Simulation summary

According to rev-vdW-DF2, Rh in place of one Al atom in the top plane of the Al/Sc-terminated Al3Sc(111) surface (Rh relaxes off the site) (remark: this method missed its lab check on pure metals) has a substitution energy of Rh for Al relative to bulk Rh and bulk Al of -0.48 eV and an energy change on moving the impurity to this site from an equivalent site 4.9 Å below the surface of 0.39 eV.